Calculated properties

## Mo1 O6 Ti1 V1 in P42nm, #102
r2SCAN+U results
net magnetic moment: 0.00 μB per atom